compound; symmetry; functional; result
Mg6AuIn; P4/mmm; r²SCAN; "⟨V_Bader⟩(Mg) 9.4 Å³; ⟨V_Bader⟩(Au) 56.0 Å³; ⟨V_Bader⟩(In) 51.5 Å³"
Ni3IrSi2; Pmc2_1; r²SCAN; "⟨V_Bader⟩(Ni) 11.0 Å³; ⟨V_Bader⟩(Ir) 17.4 Å³; ⟨V_Bader⟩(Si) 9.5 Å³"
Ce2NpHfN6; P2_1/c; r²SCAN; "⟨V_Bader⟩(Ce) 16.6 Å³; ⟨V_Bader⟩(Np) 14.1 Å³; ⟨V_Bader⟩(Hf) 10.5 Å³; ⟨V_Bader⟩(N) 13.2 Å³"
BaAgZnIn2; Imm2; r²SCAN; "⟨V_Bader⟩(Ba) 28.4 Å³; ⟨V_Bader⟩(Ag) 25.8 Å³; ⟨V_Bader⟩(Zn) 21.3 Å³; ⟨V_Bader⟩(In) 28.0 Å³"
Na2AgScF6; R3; r²SCAN; "⟨V_Bader⟩(Na) 8.2 Å³; ⟨V_Bader⟩(Ag) 20.6 Å³; ⟨V_Bader⟩(Sc) 8.2 Å³; ⟨V_Bader⟩(F) 16.0 Å³"
LiNi2P2; I4/mmm; r²SCAN; "⟨V_Bader⟩(Li) 3.6 Å³; ⟨V_Bader⟩(Ni) 12.2 Å³; ⟨V_Bader⟩(P) 17.9 Å³"
Rh6IrZn; C2/m; r²SCAN; "⟨V_Bader⟩(Rh) 14.0 Å³; ⟨V_Bader⟩(Ir) 15.2 Å³; ⟨V_Bader⟩(Zn) 10.4 Å³"
Sr4Nb2O9; P-1; r²SCAN; "⟨V_Bader⟩(Sr) 16.8 Å³; ⟨V_Bader⟩(Nb) 9.1 Å³; ⟨V_Bader⟩(O) 14.6 Å³"
Ca6CuN; C2/m; r²SCAN+rVV10; "⟨V_Bader⟩(Ca) 27.5 Å³; ⟨V_Bader⟩(Cu) 56.3 Å³; ⟨V_Bader⟩(N) 22.6 Å³"
Sc7Sn3N2; I4/mmm; r²SCAN; "⟨V_Bader⟩(Sc) 11.9 Å³; ⟨V_Bader⟩(Sn) 39.8 Å³; ⟨V_Bader⟩(N) 14.3 Å³"
BaSr2Mn2Si4O14; C2; r²SCAN+U; "⟨V_Bader⟩(Ba) 23.7 Å³; ⟨V_Bader⟩(Sr) 16.6 Å³; ⟨V_Bader⟩(Mn) 8.1 Å³; ⟨V_Bader⟩(Si) 2.8 Å³; ⟨V_Bader⟩(O) 15.0 Å³"
Ba2Zn2Ga2Cr7Sn2O22; P-3m1; r²SCAN+U; "⟨V_Bader⟩(Ba) 22.8 Å³; ⟨V_Bader⟩(Zn) 10.5 Å³; ⟨V_Bader⟩(Ga) 8.7 Å³; ⟨V_Bader⟩(Cr) 7.4 Å³; ⟨V_Bader⟩(Sn) 9.9 Å³; ⟨V_Bader⟩(O) 12.3 Å³"